Calculated properties

monoclinic Tl2TmYS4 in P2/m by r²SCAN+rVV10 → mean Bader basin volume (Tl) 29.1 Å³, mean Bader basin volume (Tm) 14.4 Å³, mean Bader basin volume (Y) 14.4 Å³, mean Bader basin volume (S) 28.9 Å³
KAgPuCl6 in P-31c by r²SCAN+rVV10 → sizes of spin moments (with spin-orbit coupling, Pu) 3.68 μB
hexagonal NbAlB4 in P6/mmm by r²SCAN → permittivity at 633 nm (ε1) 6.1, permittivity at 633 nm (ε2) 25
orthorhombic Th2S5 in Pbcn by r²SCAN → volume 21 Å³/atom
monoclinic C18H16ClNO in P2_1 by r²SCAN+rVV10 shifted to the HSE06 gap → refractive index at 589 nm (along b) 1.74, refractive index at 589 nm (at 29° from c) 1.77, refractive index at 589 nm (at 30° from a) 1.96
monoclinic C4H2Ag2O4 in P2_1/c by r²SCAN+rVV10 → distance to the next valence band 0.00 eV
Ba2Mg15Zn2 in R-3m by r²SCAN → interband ε2 (3 eV) 5.9, interband ε2 (5 eV) 1.2
orthorhombic SmPtSn in Pnma by r²SCAN → volume 23 Å³/atom